{"formula": "GaP (F-43m) with Si on 6.25% of the P sites (1.5×10²¹ cm⁻³)", "case": "periodic array of neutral dopants, at the undoped r2SCAN lattice, no spin-orbit coupling", "xc": "HSE06 on r2SCAN geometries", "remark": "not checked against measurements", "Ω_cell × rms hole–dopant matrix element M_kk′ for k and k′ 0.81 Å⁻¹ apart at 0.29 eV from the band edge [eV Å³]": 130}